Calculated properties

At the r2SCAN meta-GGA level, the 119Sn nuclear gamma resonance (NGR) spectrum of Ni$_{2}$HfSnO$_{6}$ (R3) shows a Sn isomer shift relative to CaSnO$_{3}$ or SnO$_{2}$ of 0.19 mm/s, a Sn Mössbauer ΔE$_{Q}$ of -0.22 mm/s, a Sn-site V$_{zz}$ of 2.65 ×10²¹ V/m² and a η$_{Q}$(Sn) of 0.00.
According to r2SCAN meta-GGA, the 119Sn nuclear gamma resonance (NGR) spectrum of Mo$_{4}$GaSnC$_{2}$ (P$\bar{6}$m2) has a Sn isomer shift relative to CaSnO$_{3}$ or SnO$_{2}$ of 1.92 mm/s, a Sn Mössbauer ΔE$_{Q}$ of 2.15 mm/s, a Sn-site V$_{zz}$ of -25.9 ×10²¹ V/m² and a η$_{Q}$(Sn) of 0.00.
According to r2SCAN+rVV10, the 119Sn nuclear gamma resonance (NGR) spectrum of BaSnS$_{3}$ (Pnma) has a Sn isomer shift relative to CaSnO$_{3}$ or SnO$_{2}$ of 1.16 mm/s, a Sn Mössbauer ΔE$_{Q}$ of 0.72 mm/s, a Sn-site V$_{zz}$ of -8.34 ×10²¹ V/m² and a η$_{Q}$(Sn) of 0.51.
According to r2SCAN meta-GGA, the 119Sn nuclear gamma resonance (NGR) spectrum of TbPtSn (P$\bar{6}$2m) has a Sn isomer shift relative to CaSnO$_{3}$ or SnO$_{2}$ of 1.63 mm/s, a Sn Mössbauer ΔE$_{Q}$ of -0.65 mm/s, a Sn-site V$_{zz}$ of 7.55 ×10²¹ V/m² and a η$_{Q}$(Sn) of 0.53.
At the r2SCAN meta-GGA level, the 119Sn nuclear gamma resonance (NGR) spectrum of BaPdPtSn (R3m) shows a Sn isomer shift relative to CaSnO$_{3}$ or SnO$_{2}$ of 1.57 mm/s, a Sn Mössbauer ΔE$_{Q}$ of -1.21 mm/s, a Sn-site V$_{zz}$ of 14.6 ×10²¹ V/m² and a η$_{Q}$(Sn) of 0.00.
According to r2SCAN meta-GGA, the 119Sn nuclear gamma resonance (NGR) spectrum of Ba$_{2}$Zn$_{3}$Sn (Fmmm) has a Sn isomer shift relative to CaSnO$_{3}$ or SnO$_{2}$ of 1.91 mm/s, a Sn Mössbauer ΔE$_{Q}$ of 0.55 mm/s, a Sn-site V$_{zz}$ of -6.65 ×10²¹ V/m² and a η$_{Q}$(Sn) of 0.17.
At the r2SCAN meta-GGA level, the 119Sn nuclear gamma resonance (NGR) spectrum of La$_{3}$Au$_{2}$Sn$_{2}$ (C2/m) shows a Sn isomer shift relative to CaSnO$_{3}$ or SnO$_{2}$ of 1.95 mm/s, a Sn Mössbauer ΔE$_{Q}$ of -1.36 mm/s, a Sn-site V$_{zz}$ of 15.3 ×10²¹ V/m² and a η$_{Q}$(Sn) of 0.67.
According to r2SCAN meta-GGA, the 119Sn nuclear gamma resonance (NGR) spectrum of KTlSnF$_{6}$ (P$\bar{3}$1c) has a Sn isomer shift relative to CaSnO$_{3}$ or SnO$_{2}$ of -0.24 mm/s, a Sn Mössbauer ΔE$_{Q}$ of -0.23 mm/s, a Sn-site V$_{zz}$ of 2.74 ×10²¹ V/m² and a η$_{Q}$(Sn) of 0.00.
At the r2SCAN meta-GGA level, the 119Sn nuclear gamma resonance (NGR) spectrum of Zr$_{6}$NiSn$_{2}$ (P$\bar{6}$2m) shows a Sn isomer shift relative to CaSnO$_{3}$ or SnO$_{2}$ of 1.72 mm/s, a Sn Mössbauer ΔE$_{Q}$ of -1.14 mm/s, a Sn-site V$_{zz}$ of 13.7 ×10²¹ V/m² and a η$_{Q}$(Sn) of 0.00.
At the r2SCAN+rVV10 level, the 119Sn nuclear gamma resonance (NGR) spectrum of SnTaS$_{3}$ (Pnma) shows a Sn isomer shift relative to CaSnO$_{3}$ or SnO$_{2}$ of 3.30 mm/s, a Sn Mössbauer ΔE$_{Q}$ of 1.16 mm/s, a Sn-site V$_{zz}$ of -12.7 ×10²¹ V/m² and a η$_{Q}$(Sn) of 0.83.
At the r2SCAN meta-GGA level, the 119Sn Mössbauer spectrum of CaFe2SnO6 (R3) shows a Sn isomer shift relative to CaSnO$_{3}$ or SnO$_{2}$ of 0.26 mm/s, a Sn Mössbauer ΔE$_{Q}$ of -0.28 mm/s, a Sn-site V$_{zz}$ of 3.32 ×10²¹ V/m² and a η$_{Q}$(Sn) of 0.00.
According to r2SCAN meta-GGA, the 119Sn nuclear gamma resonance (NGR) spectrum of ZrTi$_{2}$Sn (Cmcm) has a Sn isomer shift relative to CaSnO$_{3}$ or SnO$_{2}$ of 1.69 mm/s, a Sn Mössbauer ΔE$_{Q}$ of 0.08 mm/s, a Sn-site V$_{zz}$ of -1.01 ×10²¹ V/m² and a η$_{Q}$(Sn) of 0.11.
At the r2SCAN meta-GGA level, the 119Sn nuclear gamma resonance (NGR) spectrum of V$_{2}$SnC (R$\bar{3}$m) shows a Sn isomer shift relative to CaSnO$_{3}$ or SnO$_{2}$ of 2.01 mm/s, a Sn Mössbauer ΔE$_{Q}$ of 2.29 mm/s, a Sn-site V$_{zz}$ of -27.6 ×10²¹ V/m² and a η$_{Q}$(Sn) of 0.00.
According to r2SCAN meta-GGA, the 119Sn Mössbauer spectrum of NiPd3Sn2 (Ibam) has a Sn isomer shift relative to CaSnO$_{3}$ or SnO$_{2}$ of 1.69 mm/s, a Sn Mössbauer ΔE$_{Q}$ of 0.63 mm/s, a Sn-site V$_{zz}$ of -7.56 ×10²¹ V/m² and a η$_{Q}$(Sn) of 0.11.
According to r2SCAN meta-GGA, the 119Sn nuclear gamma resonance (NGR) spectrum of Mg$_{3}$In$_{2}$Sn (P4/mmm) has a Sn isomer shift relative to CaSnO$_{3}$ or SnO$_{2}$ of 2.44 mm/s, a Sn Mössbauer ΔE$_{Q}$ of 0.78 mm/s, a Sn-site V$_{zz}$ of -9.45 ×10²¹ V/m² and a η$_{Q}$(Sn) of 0.00.
At the r2SCAN meta-GGA level, the 119Sn nuclear gamma resonance (NGR) spectrum of Ca$_{2}$Cu$_{4}$SnAs$_{3}$ (P$\bar{4}$m2) shows a Sn isomer shift relative to CaSnO$_{3}$ or SnO$_{2}$ of 2.16 mm/s, a Sn Mössbauer ΔE$_{Q}$ of 2.03 mm/s, a Sn-site V$_{zz}$ of -24.4 ×10²¹ V/m² and a η$_{Q}$(Sn) of 0.00.
At the r2SCAN+rVV10 level, the 119Sn nuclear gamma resonance (NGR) spectrum of Cd$_{2}$SnAs$_{4}$ (Pnma) shows a Sn isomer shift relative to CaSnO$_{3}$ or SnO$_{2}$ of 1.89 mm/s, a Sn Mössbauer ΔE$_{Q}$ of 0.22 mm/s, a Sn-site V$_{zz}$ of -2.61 ×10²¹ V/m² and a η$_{Q}$(Sn) of 0.18.
According to r2SCAN meta-GGA, the 119Sn nuclear gamma resonance (NGR) spectrum of Ba$_{2}$Au$_{3}$Al$_{4}$Sn (P$\bar{4}$m2) has a Sn isomer shift relative to CaSnO$_{3}$ or SnO$_{2}$ of 2.07 mm/s, a Sn Mössbauer ΔE$_{Q}$ of 1.53 mm/s, a Sn-site V$_{zz}$ of -18.4 ×10²¹ V/m² and a η$_{Q}$(Sn) of 0.00.
According to r2SCAN meta-GGA, the 119Sn nuclear gamma resonance (NGR) spectrum of Ag$_{9}$Ga$_{2}$Sn (P4/mmm) has a Sn isomer shift relative to CaSnO$_{3}$ or SnO$_{2}$ of 2.12 mm/s, a Sn Mössbauer ΔE$_{Q}$ of -0.14 mm/s, a Sn-site V$_{zz}$ of 1.67 ×10²¹ V/m² and a η$_{Q}$(Sn) of 0.00.
At the r2SCAN meta-GGA level, the 119Sn nuclear gamma resonance (NGR) spectrum of WNi$_{9}$Sn$_{2}$ (P4/mmm) shows a Sn isomer shift relative to CaSnO$_{3}$ or SnO$_{2}$ of 1.34 mm/s, a Sn Mössbauer ΔE$_{Q}$ of -0.13 mm/s, a Sn-site V$_{zz}$ of 1.56 ×10²¹ V/m² and a η$_{Q}$(Sn) of 0.00.
According to r2SCAN meta-GGA, the 119Sn nuclear gamma resonance (NGR) spectrum of BaSnO$_{2}$ (P2$_{1}$/c) has a Sn isomer shift relative to CaSnO$_{3}$ or SnO$_{2}$ of 2.25 mm/s, a Sn Mössbauer ΔE$_{Q}$ of 2.16 mm/s, a Sn-site V$_{zz}$ of -25.6 ×10²¹ V/m² and a η$_{Q}$(Sn) of 0.33.
At the r2SCAN meta-GGA level, the 119Sn nuclear gamma resonance (NGR) spectrum of La$_{14}$YSn (P4/mmm) shows a Sn isomer shift relative to CaSnO$_{3}$ or SnO$_{2}$ of 1.80 mm/s, a Sn Mössbauer ΔE$_{Q}$ of 0.07 mm/s, a Sn-site V$_{zz}$ of -0.90 ×10²¹ V/m² and a η$_{Q}$(Sn) of 0.00.
According to r2SCAN+rVV10, the 119Sn Mössbauer spectrum of CaSnGeCl6 (P42nm) has a Sn isomer shift relative to CaSnO$_{3}$ or SnO$_{2}$ of 4.38 mm/s, a Sn Mössbauer ΔE$_{Q}$ of 0.20 mm/s, a Sn-site V$_{zz}$ of -2.36 ×10²¹ V/m² and a η$_{Q}$(Sn) of 0.33.
According to r2SCAN meta-GGA, the 119Sn nuclear gamma resonance (NGR) spectrum of BaSrInSn (Amm2) has a Sn isomer shift relative to CaSnO$_{3}$ or SnO$_{2}$ of 1.94 mm/s, a Sn Mössbauer ΔE$_{Q}$ of -0.74 mm/s, a Sn-site V$_{zz}$ of 8.32 ×10²¹ V/m² and a η$_{Q}$(Sn) of 0.66.
At the r2SCAN+rVV10 level, the 119Sn nuclear gamma resonance (NGR) spectrum of Cs$_{3}$AgSn$_{2}$Cl$_{9}$ (P$\bar{3}$m1) shows a Sn isomer shift relative to CaSnO$_{3}$ or SnO$_{2}$ of 3.49 mm/s, a Sn Mössbauer ΔE$_{Q}$ of 0.09 mm/s, a Sn-site V$_{zz}$ of -1.05 ×10²¹ V/m² and a η$_{Q}$(Sn) of 0.00.
At the r2SCAN meta-GGA level, the 119Sn Mössbauer spectrum of MgCoNiSn (F-43m) shows a Sn isomer shift relative to CaSnO$_{3}$ or SnO$_{2}$ of 1.28 mm/s and a Sn Mössbauer ΔE$_{Q}$ of 0.00 mm/s.
At the r2SCAN+rVV10 level, the 119Sn nuclear gamma resonance (NGR) spectrum of Na$_{2}$SnBr$_{6}$ (P$\bar{3}$1m) shows a Sn isomer shift relative to CaSnO$_{3}$ or SnO$_{2}$ of 1.04 mm/s, a Sn Mössbauer ΔE$_{Q}$ of 0.00 mm/s, a Sn-site V$_{zz}$ of -0.006 ×10²¹ V/m² and a η$_{Q}$(Sn) of 0.00.
According to r2SCAN meta-GGA, the 119Sn nuclear gamma resonance (NGR) spectrum of Y$_{4}$SnC$_{2}$Bi (P$\bar{6}$m2) has a Sn isomer shift relative to CaSnO$_{3}$ or SnO$_{2}$ of 2.26 mm/s, a Sn Mössbauer ΔE$_{Q}$ of 3.24 mm/s, a Sn-site V$_{zz}$ of -39.1 ×10²¹ V/m² and a η$_{Q}$(Sn) of 0.00.
At the r2SCAN meta-GGA level, the 119Sn nuclear gamma resonance (NGR) spectrum of Pd$_{6}$Sn$_{2}$As (P$\bar{6}$2m) shows a Sn isomer shift relative to CaSnO$_{3}$ or SnO$_{2}$ of 1.63 mm/s, a Sn Mössbauer ΔE$_{Q}$ of -1.03 mm/s, a Sn-site V$_{zz}$ of 12.5 ×10²¹ V/m² and a η$_{Q}$(Sn) of 0.00.
According to r2SCAN meta-GGA, the 119Sn Mössbauer spectrum of Sr8GaSn2 (C2/m) has a Sn isomer shift relative to CaSnO$_{3}$ or SnO$_{2}$ of 1.88 mm/s, a Sn Mössbauer ΔE$_{Q}$ of -0.37 mm/s, a Sn-site V$_{zz}$ of 3.99 ×10²¹ V/m² and a η$_{Q}$(Sn) of 0.90.
At the r2SCAN meta-GGA level, the 119Sn nuclear gamma resonance (NGR) spectrum of Pt$_{5}$InSn (P4/mmm) shows a Sn isomer shift relative to CaSnO$_{3}$ or SnO$_{2}$ of 1.34 mm/s, a Sn Mössbauer ΔE$_{Q}$ of 0.44 mm/s, a Sn-site V$_{zz}$ of -5.30 ×10²¹ V/m² and a η$_{Q}$(Sn) of 0.00.
According to r2SCAN+rVV10, the 119Sn nuclear gamma resonance (NGR) spectrum of La$_{4}$SnBiO (Cmcm) has a Sn isomer shift relative to CaSnO$_{3}$ or SnO$_{2}$ of 1.84 mm/s, a Sn Mössbauer ΔE$_{Q}$ of -0.26 mm/s, a Sn-site V$_{zz}$ of 3.03 ×10²¹ V/m² and a η$_{Q}$(Sn) of 0.53.